Calculated properties

cassiterite (O2Sn), In_Sn–Al_Sn pair, charge -1, spin 1/2, about Cs symmetry, nucleus: Sn with 6 O at 2.05 to 2.07 Å, 4.83 Å from the atom with the most spin / PBEsol on HSE06 geometries (remark: the isotropic part lacks core polarization) / isotropic component of the tin-119 hyperfine tensor 24.1 MHz / ¹¹⁹Sn dipolar hyperfine coupling T (A∥ = a_iso + 2T) 0.40 MHz